Calculated properties

Ni3Ga2Al in P-3m1, (10-10) surface, 10.5 Å film by DFT (LDA) → calculated bandgap 0.00 eV